B4N3P (space group Imm2) was studied in LDA, where its electron effective mass equals 0.61 electron masses. Within r²SCAN, ordered In0.5Al0.5Sb (space group P3m1, trigonal) is found to have an electron effective mass of 0.13 electron masses. Within GFN1-xTB (tight binding), MoWS4 (space group C2/m) (+1% biaxial strain in the (100) plane, other dimensions held) is found to have an electron effective mass of 0.76 electron masses. Within revPBE, B1 cesium bromide is found to have an electron effective mass of 0.38 electron masses. Within LDA, calcite-type GaBO3 (space group R-3c) (+1% biaxial strain in the (10-10) plane) is found to have an electron effective mass of 0.60 electron masses. Within LDA, O2 Pb1 Zn1 (space group P4mm, tetragonal) (-1% uniaxial strain along [100]) (remark: doubtful) is found to have an electron effective mass of 0.60 electron masses. Within GGA-PBEsol, N1 Na2 O6 P1 (space group Pm, monoclinic) is found to have an electron effective mass of 1.01 electron masses. ordered PbZr0.5Ti0.5O3 (space group Amm2, orthorhombic) (-1% uniaxial strain along [100]) was studied in vdW-DF-C09, where its electron effective mass equals 0.31 electron masses. ordered Mg0.5Zn0.5Se (space group R-3m, rhombohedral) was studied in GGA-PBE, where its electron effective mass equals 0.21 electron masses. Within mBJ, ScGa2In3N6 (space group C2/m) (+3% uniaxial strain along [001], other dimensions held) is found to have an electron effective mass of 0.18 electron masses. Within LAK, a two-dimensional (2D) nanosheet of Ge3 O9 Sb2 (+1.5% uniaxial strain in its plane, at right angles to a shortest lattice vector, other dimensions held) (remark: doubtful) is found to have an electron effective mass of 5.98 electron masses. As1 Nb1 O6 Pb2 (space group Amm2, orthorhombic) (on the lattice of Pb2SbNbO6) was studied in GGA-PBE (remark: doubtful), where its electron effective mass equals 1.25 electron masses.